First-principles data

[HSE06] monoclinic ZrO₂ (space group No. 14), pair made of a Ta dopant on a Zr site and a Cl dopant on an O site, lowest formation energy configuration for each q (remark: the supercell may bias an open shell's anisotropy; not checked against measurements): slope of the defect formation energy versus biaxial strain in the (001) plane (tensile positive) for charge state 0 = -203 meV/%, dE_f/dε (uniaxial stress ∥ [100], tensile ε > 0, q = 0) = -22 meV/%
[HSE06] baddeleyite-type HfO₂, pair made of a La dopant on a Hf site and a C dopant on an O site, lowest formation energy configuration for each q (remark: the supercell may bias an open shell's anisotropy; not checked against measurements): slope of the defect formation energy versus biaxial strain in the (001) plane (tensile positive) for charge state 0 = -236 meV/%, dE_f/dε (uniaxial stress ∥ [100], tensile ε > 0, q = 0) = -69 meV/%
[HSE06] alpha-quartz SiO2 (space group P3221), Ga on Si's site next to N on O's site, in its lowest form at each charge (remark: the supercell may bias an open shell's anisotropy; not checked against measurements): slope of the defect formation energy versus biaxial strain in the (001) plane (tensile positive) for charge state 0 = -65 meV/%, strain sensitivity of the defect formation energy under [100] uniaxial tensile stress, signed minimum over orientations (q = 0) = -57 meV/%, maximum ∂E_form/∂ε over orientations, uniaxial tension along [100] with lateral relaxation, charge state 0 = -1 meV/%
[r2SCAN] corundum (Al₂O₃), pair made of a Zr dopant on an Al site and a Mg dopant on an Al site, lowest formation energy configuration for each q (remark: the supercell may bias an open shell's anisotropy; not checked against measurements): gradient of formation energy against tensile biaxial strain, (001) plane, charge -1, p-type limit (E_F at VBM) = -542 meV/%, dE_f/dε for uniaxial stress ∥ [100] (ε > 0 in tension, q = -1, E_F = E_VBM, min. over orientations) = -209 meV/%, maximum strain derivative of the defect formation energy over orientations, uniaxial tension along [100], charge state -1, Fermi level at the VBM = -177 meV/%
[r2SCAN] monoclinic Ga₂O₃, pair made of a Zn dopant on a Ga site and a Zn dopant on a Ga site, lowest formation energy configuration for each q (remark: the supercell may bias an open shell's anisotropy; not checked against measurements): gradient of formation energy against tensile biaxial strain, (001) plane, charge -1, p-type limit (E_F at VBM) = -106 meV/%, strain sensitivity of the charged-state formation energy at the VBM, q = -1, uniaxial tensile stress along [100], signed per unit tensile strain = -51 meV/%
[r2SCAN] hexagonal La₂O₃ (space group No. 164), pair made of an O vacancy and a F dopant on an O site, lowest formation energy configuration for each q (remark: the spin is unsure; the supercell may bias an open shell's anisotropy; not checked against measurements): gradient of formation energy against tensile biaxial strain, (001) plane, charge -2, p-type limit (E_F at VBM) = -209 meV/%, dE_f/dε for uniaxial stress ∥ [100] (ε > 0 in tension, q = -2, E_F = E_VBM, min. over orientations) = -46 meV/%, maximum strain derivative of the defect formation energy over orientations, uniaxial tension along [100], charge state -2, Fermi level at the VBM = -28 meV/%
[HSE06] HfZrO₄ (space group No. 7), pair made of an Y dopant on a Hf site and a N dopant on an O site, alloy with ordered site occupancies, energetically preferred defect structure taken separately for each charge (remark: the supercell may bias an open shell's anisotropy; not checked against measurements): gradient of formation energy against tensile biaxial strain, (001) plane, charge +3, p-type limit (E_F at VBM) = -272 meV/%, strain sensitivity of the charged-state formation energy at the VBM, q = +3, uniaxial tensile stress along [100], signed per unit tensile strain = -132 meV/%